Simulation summary

According to PBEsol, monoclinic CdLi2Te2 in #11 (at p = 1 GPa) has an electron effective mass m* of 0.35 m0. According to TASK, rhombohedral NbTlBa2O6 in #148 (+0.8% axial strain in the [0001] direction) has an electron effective mass m* of 0.33 m0. At the PBEsol level, triclinic Cu2HPSe4 in #1 shows an electron effective mass m* of 0.12 m0. According to HSE06+D3, monoclinic C18H8Se4 in #14 (in the C18H8S4 lattice) has an electron effective mass m* of 2.50 m0. According to r2SCAN+rVV10, monoclinic InB3N4 in #8 has an electron effective mass m* of 0.36 m0. According to r2SCAN, rhombohedral AlYCO in #166 (uniaxially strained by -2.4% along [11-20], zero transverse strain) has an electron effective mass m* of 0.38 m0. According to PBEsol, monoclinic TlBi2S4Cl in #12 (at p = 1.5 GPa) has an electron effective mass m* of 0.27 m0. According to r2SCAN, rhombohedral Mg7S5SeTe in #160 has an electron effective mass m* of 0.33 m0. At the r2SCAN level, YSc2In2N5 in R3m (+2.25% uniaxial strain along [0001]) shows an electron effective mass m* of 0.56 m0. According to PBEsol, orthorhombic NbY3O7 in #63 (+0.8% equibiaxial strain in (001)) (remark: doubtful) has an electron effective mass m* of 1.71 m0. According to LAK, YSc2Ga2N5 in R3m (on the lattice of YSc2In2N5) has an electron effective mass m* of 0.53 m0. According to r2SCAN, cubic PdLuLiGe in #216 has an electron effective mass m* of 0.31 m0. According to rSCAN, tetragonal VNa2AgSe4 in #121 has an electron effective mass m* of 1.32 m0. According to PBEsol, tetragonal ordered SrTe0.5Se0.5 in #123 (remark: doubtful) has an electron effective mass m* of 0.36 m0. According to rVV10, orthorhombic C3H5N3O8 in #36 (remark: doubtful) has an electron effective mass m* of 6.58 m0. According to HSE06, CsSrCaO6I in R3 has an electron effective mass m* of 0.58 m0. According to vdW-DF-C09, orthorhombic La2BaO4 in #63 has an electron effective mass m* of 0.73 m0. According to HSE06, orthorhombic ordered Mg0.5Zn0.5Na2SiSe4 in #38 has an electron effective mass m* of 0.23 m0. According to r2SCAN, a sheet of SnS (remark: doubtful: it relaxed to a cell whose proportions differ from the given one's by over 8%) has an electron effective mass m* of 0.26 m0. At the PBEsol level, gittinsite (ZrCaSi2O7) (remark: doubtful) shows an electron effective mass m* of 2.27 m0. According to MGGAC, orthorhombic Nb2S5 in #62 has an electron effective mass m* of 0.92 m0. At the GFN1-xTB (tight binding) level, willemite-II Si3N4 (+0.5% equibiaxial strain in (001)) shows an electron effective mass m* of 0.76 m0. As measured, Si3N4 (amorphous) has an electron mass of 0.5 m_e (film, approximate value). According to TASK, C18H10Cl2 in P-1 (remark: doubtful) has an electron effective mass m* of 5.10 m0. At the MS-B86bl level, cubic CsAsCl6 in #216 shows an electron effective mass m* of 1.57 m0.